Simulation summary

- Ga3TiSi2 (Pmma): DFT-r2SCAN density 5.09 g/cm³, energy above competing phases 32 meV/atom, cohesive energy 4.00 eV/atom, states at Fermi level 0.26 per eV per atom
- Mg5SiP2 (C2/c): r2SCAN+rVV10 density 2.04 g/cm³, energy above competing phases 31 meV/atom, cohesive energy 3.18 eV/atom